Simulation summary

## gas-phase ion-pair formation e⁻ + Ta(NtBu)H → TaH⁻ + NtBu⁺ (rearranged) + e⁻
r²SCAN-D4//ωB97X-D3(BJ) results
remark: not checked against measurements; a ground state's spin is unsure; lacks the spin-orbit correction
thermodynamic threshold energy at 0 K: 11.23 eV

## gaseous [V(OiPr)4]2
PBE0-D3(BJ) results
remark: a ground state's spin is unsure
energy of the broken-symmetry singlet relative to the triplet: 0.4 kJ mol⁻¹